First-principles data

hydrogenated amorphous silicon carbide (a-SiC:H, 42 at.% H, Si₄₀C₄₄H₆₀ cell), reaction Si-C + HCl → Si-Cl + H-C of one molecule with one Si-C bond, attack at Si with 1 H and 3 C nearest neighbors, breaking a typical 1.95 Å bond to C, which has 4 Si neighbors and bond angles of 108°, 109° and 110° with that bond / transition-state theory on r²SCAN+rVV10 (remark: not checked against measurements; the glass is a bond-switching model; the highest of 2 saddles; a higher saddle may lie on the way; no tunnelling or back reaction) / log10 of the prefactor in s⁻¹ (including the zero-point term, 25 °C): 14.0 / log10 of the rate constant in s⁻¹ (once the molecule is beside the bond, 400 °C): -3.5 / log10 of the rate per bond in s⁻¹ (in equilibrium with the gas at 1 bar, 400 °C): -16.6 / log10 of the prefactor in s⁻¹ (including the zero-point term, 400 °C): 13.3 / log10 of the rate constant in s⁻¹ (once the molecule is beside the bond, 900 °C): 3.4 / log10 of the rate per bond in s⁻¹ (in equilibrium with the gas at 1 bar, 900 °C): -7.1